Computed values

The neutral V_B defect (site 3 of 3) in molybdenum boride (MoB2) (P63/mmc, No. 194) (48-atom supercell) was studied in DFT (r2SCAN), where its density of states within about 0.4 eV of the Fermi level equals 0.284 states/eV per atom.

Within DFT (PBEsol), the Cl_Br defect in potassium osmium bromide (K2OsBr6) (Fm-3m, No. 225) (1 out of 24) (remark: doubtful: the result may have an error that comes from the set-up or the analysis) is found to have a density of states within about 0.4 eV of the Fermi level of 0.453 states/eV per atom.